Computed values

At the DFT (r2SCAN) level, PdPtBe₂ (Fm3̄m, no. 225) shows an E_form of -0.69 eV per atom.
According to r²SCAN+U, HfTi2O3 (P-6) has a K0 of 169 GPa.
According to DFT (r2SCAN), Y2Ti3O9 (P212121) has a computed minimum direct energy gap of 3.19 eV.
According to DFT (r2SCAN), MgW₂O₆ (P4₂/mnm, no. 136) (temperature: 300) has a largest principal value of the r2SCAN BTE lattice thermal conductivity tensor at 300 K of 9.87 W/m·K, an isotropic average of the lattice thermal conductivity tensor at 300 K without isotopic disorder (phonon Boltzmann equation, r2SCAN meta-GGA) of 9.48 W/m·K, a four-phonon contribution to the total scattering rate of heat-carrying phonons at 300 K (BTE, r2SCAN) of 6.1 %, a Λ at κ_cum/κL = 0.5 (r2SCAN phonon BTE, 300 K) of 33.1 nm, a lattice thermal conductivity along the a axis at 300 K from the Boltzmann transport equation with r2SCAN of 9.87 W/m·K and a κL along b at 300 K (r2SCAN, phonon BTE) of 9.87 W/m·K.